DFT-r2SCAN run on Sc2InGa2N5 in Immm, cell parameters taken from Sc2InAl2N5 finished: orientationally averaged effective hole mass (harmonic average) = 0.485 m₀